ordered InP0.5As0.5 (space group P-4m2) was studied in PBEsol+D3(BJ)-ATM, where its formation energy per atom equals -0.14 eV per atom.